Computed values

We ran diffusion Monte Carlo on cohesion (with LDA's fixed nodes) on rock-salt CaO in No. 225 and found that its diffusion Monte Carlo cohesive energy is 5.49 eV per atom. Experiment gives CaO (Fm-3m) a cohesive energy of 5.51 eV per atom.

We ran diffusion Monte Carlo on cohesion (with LDA's fixed nodes) on Mg₃B₂I₁₂ in No. 147 and found that its diffusion Monte Carlo cohesive energy is 2.69 eV per atom.

We ran diffusion Monte Carlo on cohesion (with LDA's fixed nodes) on Cs₂CI in No. 122 and found that its diffusion Monte Carlo cohesive energy is 3.43 eV per atom.

We ran diffusion Monte Carlo on cohesion (with LDA's fixed nodes) on RbAlSiTe₄ in No. 23 and found that its diffusion Monte Carlo cohesive energy is 3.35 eV per atom.

We ran diffusion Monte Carlo on cohesion (with LDA's fixed nodes) on BAsO3 in R3 and found that its diffusion Monte Carlo cohesive energy is 5.29 eV per atom.

We ran diffusion Monte Carlo on cohesion (with LDA's fixed nodes) on Al₄CON₂ in No. 31 and found that its diffusion Monte Carlo cohesive energy is 5.82 eV per atom.

We ran diffusion Monte Carlo on cohesion (with LDA's fixed nodes) on Ca₄P₂Te in No. 122 and found that its diffusion Monte Carlo cohesive energy is 3.79 eV per atom.

When BaZrN2 in P4/nmm is calculated with diffusion Monte Carlo on cohesion (with LDA's fixed nodes), the diffusion Monte Carlo cohesive energy is 5.87 eV per atom.